Calculated properties

[hybrid DFT (HSE06)] monoclinic AlAsO₄ (space group P2₁, no. 4), on the lattice of AlPO4 (remark: without LO-TO splitting): highest Γ-point phonon frequency = 1132 1/cm
[hybrid DFT (HSE06)] MgCdSnS3 (space group P3m1), +1% biaxial strain in the (11-20) plane (remark: without LO-TO splitting): highest Γ-point phonon frequency = 298 1/cm
[r2SCAN+D3(BJ)] orthorhombic Ti₂WMoS₂Se₆ (space group Pmm2, no. 25), +2% biaxial strain in the (010) plane, other dimensions held (remark: without LO-TO splitting): highest Γ-point phonon frequency = 380 1/cm
[MACE-MPA-0 (machine-learned potential)] hexagonal Ni₆Ge₂Si (space group P-6, no. 174) (remark: without LO-TO splitting): highest Γ-point phonon frequency = 360 1/cm